r2SCAN+rVV10 predicts that Mg₂ZnO₃ [Pnma] (remark: with a line 84% as strong at 400 cm⁻¹) has a frequency of the most intense infrared-active mode of 375 1/cm.